Computed values

CoAuCuBi3 in P-3m1, no. 164 (-2.4% biaxial strain in the (11-20) plane) was studied in BLYP, where its mean density of states in a window of roughly ±0.4 eV centred on EF equals 0.696 states/eV per atom.
TaNi6Ge in P4/mmm, no. 123 was studied in r2SCAN, where its density equals 10.88 g/cc, its average nearest-neighbor distance equals 2.521 Å, its unit-cell parameter a equals 3.601 Å, its cell parameter along the c axis equals 7.128 Å and its mean distance between the germanium site and the 12 closest atoms equals 2.524 Å.